Computed values

| Compound | Symmetry | System | Functional | Remark | Result |
|---|---|---|---|---|---|
| Fe2MnSnN | P4/mmm | Ga substituting for Sn, 25% Ga | DFT (LDA) | doubtful | mean density of states in a window of roughly ±0.4 eV centred on E_F 1.179 states/eV per atom; spin polarization near the Fermi level -2.76 %; net spin magnetic moment per cell 0.648 μ_B |
| cubic Zn2Ni6C | Fm-3m | Al(Zn) center, 1 in 8 | DFT (r2SCAN) | - | mean density of states in a window of roughly ±0.4 eV centred on E_F 0.357 states/eV per atom |
| Mg2Sc3Pd3 | P63/mcm | neutral Sc vacancy, 32-atom cell | hybrid DFT (HSE06) | - | mean density of states in a window of roughly ±0.4 eV centred on E_F 0.591 states/eV per atom |
| W3B2 | P4/mbm | neutral B vacancy, 30-atom cell | DFT (r2SCAN) | - | mean density of states in a window of roughly ±0.4 eV centred on E_F 0.411 states/eV per atom |
| orthorhombic RhZrMg | Pnma | Ir(Rh) center, 1 in 8 | DFT-PBEsol | - | mean density of states in a window of roughly ±0.4 eV centred on E_F 0.601 states/eV per atom |
| Ta2MoAlN2 | P21/m | Zr substituting for Ta (site 1 of 2), 1 in 8 | HISS | - | mean density of states in a window of roughly ±0.4 eV centred on E_F 0.233 states/eV per atom |
| monoclinic ZnIrMg | C2/m | neutral Mg(Zn) center, 36-atom cell | DFT (LDA) | - | mean density of states in a window of roughly ±0.4 eV centred on E_F 0.536 states/eV per atom |
| orthorhombic Sn3CuAu2 | Cmcm | - | DFT-PBEsol | - | mean density of states in a window of roughly ±0.4 eV centred on E_F 0.368 states/eV per atom |